First-principles data

TiVO4 (Imm2, orthorhombic), (010) face, t_film = 3.8 Å by DFT (PBEsol) => surface energy 0.52 J/m2
BaPtPdIn2 (P4/nmm, tetragonal), (100) face, t_film = 9.5 Å by r2SCAN+SOC (remark: doubtful: it includes the strain energy of another functional's geometry) => surface energy 0.76 J/m2